DFT results

According to r²SCAN on r²SCAN+rVV10 geometries, an I atom (bonded to Si and Co of the surface; one of 2 alike) of reacted SiI4 (split into I2Si (on Co and Si) and 2 × I (on Co and Si)) on bare CoSi2(111), ending in a Si-Co-Si trilayer (coverage 0.91 per nm²) (remark: other products may be lower) has an initial-state Bader charge of I (no core hole) of -0.33 e, a Bader charge on I in the core-hole state, including the charge of the hole of 0.04 e and a gain in QTAIM electron population of the adsorbate due to the core hole (exaggerates the charge transfer) of 0.74.
At the r²SCAN on r²SCAN+rVV10 geometries level, an I atom (bonded to Ti of the surface) of the adsorbed product of the step SiH2I2 → SiH2I* + I* on TiN(100) (clean surface) (adsorbed at a surface density of 0.86 × 10¹⁴ per cm²) (remark: the program warned about the relaxation's electronic state; the product may have lower forms) shows an initial-state Bader charge of I (no core hole) of -0.63 e, a Bader charge on I in the core-hole state, including the charge of the hole of 0.00 e and a gain in QTAIM electron population of the adsorbate due to the core hole (exaggerates the charge transfer) of 0.46.